crystal; space group; method; mixing enthalpy with respect to Cm K2Pt4Se3S3 and Cm Na2Pt4Se3S3 [meV atom⁻¹]
KNaPt4Se3S3; #8; DFT-PBE; 4.609